We ran r²SCAN+rVV10 on the reaction O-H* + AsH3 → O-AsH2* + H2 on amorphous SiO2 with 4.1 OH/nm² (lateral cell area: 1.45 nm²) (remark: one patch of a glass that a learned potential made; the slab has a lower form) and found that its QTAIM charge of the reacting O atom at the transition state is -1.50 e and its QTAIM charge of the reacting As atom at the transition state is 1.14 e.

When the reaction [C5H7O2]* + Mo(MeCp)(CO)2(NO) → [C5H7O2]Mo(MeCp)(CO)(NO)* + CO (Mo(MeCp)(CO)2(NO) = dicarbonyl(methylcyclopentadienyl)(nitrosyl)molybdenum) at a full inhibitor layer of acetylacetone (enol) (bound by Hacac + OH* → C5H7O2* + H2O; 3.6 per nm²), less one molecule per cell, on amorphous Al2O3 with 7.2 OH/nm² (lateral cell area: 1.11 nm²) is calculated with r²SCAN+rVV10 (remark: an unconfirmed saddle; one patch of a glass that a learned potential made; the slab has a lower form), the QTAIM charge of the reacting O atom at the transition state is -1.23 e, the QTAIM charge of the reacting Mo atom at the transition state is 1.55 e and the QTAIM charge of the reacting C atom at the transition state is 1.14 e.

We ran r²SCAN+rVV10 on the etch step *Hf + *OH + HF(g) → *Hf-F + H2O(g) (HF turning OH into H2O) on aminated monoclinic HfO2(001), with 3.8 bridging NH2 and 3.8 bridging OH per nm² (1.06 nm² cell) (remark: the surface is metastable, as it has a lower form) and found that its Bader atomic charge of the reacting oxygen atom in the transition-state structure is -1.35 e, its Bader atomic charge of the reacting fluorine atom in the transition-state structure is -0.78 e and its Bader atomic charge of the reacting hydrogen atom in the transition-state structure is 0.68 e.